## lithium orthovanadate in I-42m
DD-r²SCANH results
excess of the smallest direct bandgap over the fundamental bandgap at the DD-r2SCANH level: 0.07 eV

## BiScSnO6 in P2/c
r²SCAN+rVV10 results
magnetization M: 0.00 μ_B/atom

## Ti2Ir2PtZn in Cmmm
r2SCAN results
shear modulus μ: 84 GPa
Young modulus: 223 GPa

## ordered Mg0.2Cd0.8O in C2/m
HSE06 results
calculated E_g^dir: 1.80 eV

## Be3B7N7Te3 in P-3, interstitial H (H(i))
r²SCAN+rVV10, against HSE06's band edges results
distance of the deepest charge transition level from the closer band edge: 0.69 eV
donor CTL below the CB minimum: 1.79 eV
acceptor energy level E_A measured from the top of the valence band: 0.69 eV
formation energy of interstitial H⁺ with the Fermi level at the valence band maximum: 1.60 eV

## HfNi3 in Pm-3m
r2SCAN results
current spin polarisation (positive for majority spin): 0.00 %
minimum plasma energy ħω_p over all directions: 2.45 eV
ω_p (maximum over directions): 2.45 eV
resistivity–mean free path product: 49.3 10⁻¹⁶ Ω m²
(ρλ)_min (best transport axis): 49.3 10⁻¹⁶ Ω m²
resistivity × electron MFP, worst axis: 49.3 10⁻¹⁶ Ω m²

## antiperovskite Ca3SnO in Pm-3m, (100) surface
r2SCAN results
remark: may be polar
surface energy γ: 1.08 J m-2

## BaTe3O9 in P2_1/m, (101) surface plane
HSE06, as a correction to r²SCAN results
ionization energy of the lowest-energy surface (HSE06): 5.61 eV
electron affinity χ calculated with HSE06: 2.25 eV

## ZrSiO in P4/nmm, (111) surface plane
r2SCAN results
surface energy γ: 1.19 J m-2

## Ba7CuNb16O48 in Pm
r²SCANh results
remark: the magnetic order is undecided
magnetization M: 0.01 μ_B/atom

## Cd2Al2O5 in Cc, gap: HSE06, wavelength: 589, thickness: 500
r²SCAN with independent particles and HSE06's gap, where absorption reaches 1 per μm results
remark: 0.65 eV above the gap
absorption onset (α = 1 μm⁻¹): 3.50 eV

## HfPtSn in F-43m
r²SCAN+rVV10 results
ρ: 12.93 g/cm^3
atomization energy per atom: 6.51 eV atom⁻¹

## NaTbS2 in R-3m
r2SCAN results
bulk modulus B: 49 GPa

## Li2ThGe2 in I4/mmm
r2SCAN results
bulk modulus B: 62 GPa

## cubic perovskite SrFeO3 in Pm-3m
r²SCAN+U results
average volume per atom: 11.4 Å³ per atom

## NaHf2Ta2Al13Si in P4/nmm
r2SCAN results
average volume per atom: 16.8 Å³ per atom

## ZrCoSn in P-62m
r2SCAN results
maximum on-site magnetic moment: 1.33 μ_B
magnetic polarization J: 0.00 T
magnitude of the spin polarization at the Fermi level: 0.00 %
lowest energy among non-FM spin configurations, referenced to FM: -90 meV per magnetic atom

## Cd31CmPTe23S8 in Cm
HSE06 results
calculated VBM–CBM gap: 1.43 eV

## Al2VTe4 in Cmmm
r²SCAN+rVV10 results
maximum on-site magnetic moment: 2.54 μ_B
magnetic polarization J: 0.00 T
lowest energy among non-FM spin configurations, referenced to FM: -20 meV per magnetic atom

## 3R-copper gallium oxide
r²SCAN+rVV10 results
shear modulus μ: 66 GPa
Young modulus: 178 GPa

## Na7O2(PO4) in P21, (100) surface
r2SCAN results
surface energy γ: 0.53 J m-2

## FeC in F-43m, (110) surface, atoms: as cut
r²SCAN+rVV10 results
semilocal ionization energy: 5.15 eV
electron affinity (semilocal DFT): 4.47 eV

## K2Li3MnO4 in P42/nnm
r²SCAN+U results
formation energy per atom: -1.88 eV atom⁻¹

## TiTa3Si2 in Cmmm, (131) surface
PBEsol results
surface energy γ: 2.73 J m-2